Calculated properties

- BaNdAl3O7 (Cmm2): Slack's formula on r²SCAN's elastic constants lattice thermal conductivity estimated with the Slack equation at 300 K 4.2 W/m·K
- GdPt3Si (P4mm), (001) slab: r²SCAN+rVV10 surface energy per unit area 1.8 J m-2